With WC, we obtain for the (111) surface of bcc Fe in Im-3m (7.2 Å film) a N(E) within ~0.2 eV of E_F of 1.297 states/eV per atom, a spin polarization near E_F of 11.77 % and a largest local spin magnetic moment μ_spin of 2.657 Bohr magnetons.

With DFT (PBEsol), we obtain for a (100) slab of CoGe (about 11 Å thick, with Pd for the outermost Co) a N(E) within ~0.2 eV of E_F of 0.575 states/eV per atom.

With BLYP, we obtain for a (1 0 0) slab of ordered Ga0.5Al0.5 in Cmmm, orthorhombic (18.2 Å film) a N(E) within ~0.2 eV of E_F of 0.414 states/eV per atom.

With PBEsol+SOC, we obtain for a (0001) slab of hcp Tl (11.1 Å film) a N(E) within ~0.2 eV of E_F of 0.420 states/eV per atom.

With DFT (PBEsol), we obtain for a (0 0 1) slab of rock-salt ZrN (4.6 Å film) a N(E) within ~0.2 eV of E_F of 0.472 states/eV per atom.

Calculations on a (010) slab of ordered W0.5Mo0.5Si2 (about 8 Å thick ({001} on the underlying tetragonal axes), with Al for the outermost Si) with DFT (PBEsol) (remark: doubtful) yield a N(E) within ~0.2 eV of E_F of 0.772 states/eV per atom.

With DFT-LDA, we obtain for a (10-10) slab of MoTiN2 in P-3m1, trigonal (7.3 Å film) a N(E) within ~0.2 eV of E_F of 0.570 states/eV per atom.

With DFT (PBEsol), we obtain for a (0 0 1) slab of Al2CuMg in Cmcm, orthorhombic (3.5 Å film) a N(E) within ~0.2 eV of E_F of 0.775 states/eV per atom.

Calculations on TiHfGe2Si2 in C2, monoclinic with DFT-LDA yield a N(E) within ~0.2 eV of E_F of 0.356 states/eV per atom.

With DFT (PBE), we obtain for the (11-20) surface of FePd in P-6m2 (5.4 Å film) a N(E) within ~0.2 eV of E_F of 0.806 states/eV per atom, a spin polarization near E_F of -60.16 % and a largest local spin magnetic moment μ_spin of 3.049 Bohr magnetons.

Calculations on a (0 1 0) slab of PdPtSi2 in Pmc2_1, orthorhombic (12.1 Å film) with vdW-DF-cx yield a N(E) within ~0.2 eV of E_F of 0.470 states/eV per atom.

Calculations on a (0 1 0) slab of Pt2Mo-type Ni2V in Immm, orthorhombic (7.1 Å film) with DFT (PBEsol) yield a N(E) within ~0.2 eV of E_F of 1.310 states/eV per atom.

With DFT (PBE), we obtain for a (10-11) slab of hexagonal close-packed Rh (10.3 Å film) a N(E) within ~0.2 eV of E_F of 1.715 states/eV per atom.

With WC, we obtain for a (1 1 0) slab of PtMg2Li in Fm-3m, cubic (11.3 Å film) a N(E) within ~0.2 eV of E_F of 0.398 states/eV per atom.

With DFT (PBE), we obtain for ScTaAl2 in Pmn21 a N(E) within ~0.2 eV of E_F of 0.642 states/eV per atom.

Calculations on a (0 1 0) slab of InPt4Sb in C2/m, monoclinic (4.0 Å film) with RPBE yield a N(E) within ~0.2 eV of E_F of 0.516 states/eV per atom.

Calculations on a (11-20) slab of InNi4Sb in P-6m2, hexagonal (8.4 Å film) with DFT-LDA yield a N(E) within ~0.2 eV of E_F of 0.700 states/eV per atom.

Calculations on the (10-10) surface of Hf2CN in P-3m1 (5.5 Å film) with r2SCAN meta-GGA yield a N(E) within ~0.2 eV of E_F of 0.689 states/eV per atom.

With PW91, we obtain for a (1 1 0) slab of CsCl-type RhMn (8.5 Å film) a N(E) within ~0.2 eV of E_F of 1.035 states/eV per atom, a spin polarization near E_F of 43.63 % and a largest local spin magnetic moment μ_spin of 3.922 Bohr magnetons.

Calculations on the (001) surface of NiH in Fm-3m (7.3 Å film) with DFT (PBE) (remark: doubtful) yield a N(E) within ~0.2 eV of E_F of 0.529 states/eV per atom.

With DFT (PBEsol), we obtain for a (0 1 0) slab of NbTaAsP in Imm2, orthorhombic (5.1 Å film) a N(E) within ~0.2 eV of E_F of 0.928 states/eV per atom.

With DFT (PBE), we obtain for a (0 0 1) slab of FeAgAs in P4/nmm, tetragonal (12.2 Å film) (remark: doubtful) a N(E) within ~0.2 eV of E_F of 0.504 states/eV per atom.

Calculations on a (1 1 0) slab of fluorite-type CuAl2 (8.1 Å film) with DFT (PBEsol) yield a N(E) within ~0.2 eV of E_F of 0.480 states/eV per atom.

With WC, we obtain for a (10-10) slab of BiMn in P6_3/mmc, hexagonal (14.9 Å film) a N(E) within ~0.2 eV of E_F of 0.463 states/eV per atom, a spin polarization near E_F of -12.49 % and a largest local spin magnetic moment μ_spin of 3.753 Bohr magnetons.

Calculations on the (100) surface of D022 VNi3 in I4/mmm (5.3 Å film) with DFT (PBE) yield a N(E) within ~0.2 eV of E_F of 1.475 states/eV per atom.

Calculations on NiPdSi2 in Pmc2_1, orthorhombic with DFT (PBE) yield a N(E) within ~0.2 eV of E_F of 0.279 states/eV per atom.

Calculations on a (1 0 0) slab of InAg3 in C2/m, monoclinic (5.0 Å film) with DFT (PBE) (remark: doubtful) yield a N(E) within ~0.2 eV of E_F of 0.410 states/eV per atom.

Calculations on a (0 0 1) slab of Ni4LuP2 in P4_2/mnm, tetragonal (3.5 Å film) with DFT (PBEsol) (remark: doubtful) yield a N(E) within ~0.2 eV of E_F of 0.768 states/eV per atom.

With PW91, we obtain for a (1 1 0) slab of MoWGeSi3 in P4mm, tetragonal (9.2 Å film) a N(E) within ~0.2 eV of E_F of 0.505 states/eV per atom.

Calculations on the (010) surface of CoNiGe2 in Pmc21 (11.7 Å film) with r2SCAN meta-GGA yield a N(E) within ~0.2 eV of E_F of 0.343 states/eV per atom.

With r2SCAN meta-GGA, we obtain for a (11-20) film of ThPb (about 9 Å thick, with In for the outermost Pb) a N(E) within ~0.2 eV of E_F of 1.036 states/eV per atom.

Calculations on a (1 1 0) slab of L10 PtCo in P4/mmm, tetragonal (9.4 Å film) with DFT (PBEsol) yield a N(E) within ~0.2 eV of E_F of 1.412 states/eV per atom, a spin polarization near E_F of -68.46 % and a largest local spin magnetic moment μ_spin of 1.980 Bohr magnetons.